Crystal; Symmetry; Case; observed; Method; Remark; Result
Zn2YSi2; P4/mmm; -; -; HSE12; -; volume 17.6 Å³ per atom
Mg3ZnO4; R-3m; ε = -1.5% along [0001], all other strain components zero; -; HSE; -; calculated smallest direct gap 5.387 eV
SrZrTeO6; P312; -; -; evGW0@r²SCAN; -; calculated smallest direct gap 5.540 eV
TiNbSi; I4mm; -; -; GGA-PBEsol; -; "transverse speed of sound in a polycrystal 3.696 km/s; elastic Debye temperature 492.2 K"
MgZnS2; Pmc21; -; -; WC; -; calculated band gap 2.77 eV
strontium gallium tantalate; C2/m; -; -; HSE; -; calculated band gap 5.68 eV
Hf2PtS6; P-3m1; +2% [11-20] uniaxial strain; -; HSE06+D3; without LO-TO splitting; highest zone-center phonon frequency 350 cm⁻¹
antiperovskite Sr3NSb; Pm-3m; -; -; GGA-PBEsol; -; bulk modulus 50 GPa
manganese diselenide; P-3m1; at the lattice parameters of MnS2; MnSe2 (P-3m1): saturation moment per atom 1.3 μB (monolayer, film, approximate, MBE-grown on GaSe-seeded GaAs); rVV10; -; net magnetic moment 0.84 μB per atom
BaAlSnH; P3m1; at the lattice parameters of SrAlSnH; -; r²SCAN; -; "mean distance to the nearest neighbour 2.177 Å; mean distance from the Ba site to its 3 nearest neighbours 2.648 Å"
tellurium disulfide; P-3m1; -; -; r²SCAN+D3(BJ); -; volume 24.4 Å³ per atom
Ac4Se3SBr4; I-42m; -; -; HSE; doubtful: it includes the strain energy of another functional's geometry; energy of mixing from AcSBr and AcSeBr in the P4/nmm structure 3.706 meV/atom
Mg3Zn2O5; C2/m; +1.5% equibiaxial strain in (010); -; r²SCAN; -; calculated smallest direct gap 3.424 eV
Sc3Zn2Ga; P-3m1; -0.8% equibiaxial strain in (0001); -; PET-OMat-S (machine-learned potential); -; volume 18.6 Å³ per atom
Sc3CoIn2; P4/mmm; -; -; PET-OMat-S (machine-learned potential); -; "elastic constant C44 56.45 GPa; Poisson's ratio (Hill average) 0.269; longitudinal speed of sound in a polycrystal 4.853 km/s; transverse speed of sound in a polycrystal 2.730 km/s; elastic Debye temperature 332.6 K"
Ru3As7P5; P1; +3% uniaxial strain along [010], other dimensions held; -; GGA-PBEsol; doubtful; "mean electronic relative permittivity 21.62; long-wavelength refractive index (mean over directions) 4.649"
V2CrW3Pt6; C2/m; -; -; PET-OMat-S (machine-learned potential); not the ground state; bulk modulus 235 GPa
CaLaPd2As2; P-3m1; -; -; LDA; -; formation energy -1.14 eV per atom
TiRuNiAl; P4mm; -; -; AM05; -; "density of states within about 0.2 eV of the Fermi level 0.375 states/eV per atom; mean Fermi velocity 3.669 10⁵ m/s"
Rb2InBi; Cmcm; at the lattice parameters of Rb2AuBi; -; HSE; -; density of states within about 0.2 eV of the Fermi level 0.810 states/eV per atom
B1 magnesium telluride; -; +1.5% equibiaxial strain in (111); -; PET-OMat-S+D3(BJ) (machine-learned potential); -; "mean lattice thermal conductivity at 300 K 5.434 W/(m K); lattice thermal conductivity across the c axis at 300 K 5.284 W/(m K); lattice thermal conductivity along the c axis at 300 K 5.735 W/(m K); mean lattice thermal conductivity at 300 K with a single isotope of each element 5.549 W/(m K)"
Zn4OS3; Pmn21; -; -; r²SCAN; -; "density 4.477 g/cm³; mean distance to the nearest neighbour 2.118 Å; lattice constant a 7.316 Å; lattice constant b 6.331 Å; lattice constant c 5.985 Å; mean distance from the Zn site to its first shell of neighbours 2.000 Å"
LuSbO4; I41/a; -; -; r²SCAN+D3(BJ); -; volume 12.0 Å³ per atom
SrZn2O3; Immm; -; -; MACE-MPA-0+D3(BJ) (machine-learned potential); -; bulk modulus 127 GPa